Calculated properties

AlN(0001), with three F for every four top Al atoms, recoil ejection of AlF2 from the surface, kick along the outward normal to the group AlF2 as a whole with ligands that it shared with its neighbours, which has 3 Al-N and 2 F-Al bonds to the surface and whose Al lies 1.69 Å below the highest atom, 1.00 nm² cell at 0 K, one trajectory after a recoil of 18.94 eV by r2SCAN molecular dynamics → net restoring force F acting on the recoiling AlF₂ at 7.31 fs 7.99 eV/Å, net restoring force F acting on the recoiling AlF₂ at 15.2 fs 7.76 eV/Å, net restoring force F acting on the recoiling AlF₂ at 23.63 fs 5.52 eV/Å, net restoring force F acting on the recoiling AlF₂ at 35.3 fs 3.33 eV/Å, net restoring force F acting on the recoiling AlF₂ at 47.17 fs 3.26 eV/Å, net restoring force F acting on the recoiling AlF₂ at 60.28 fs 3.26 eV/Å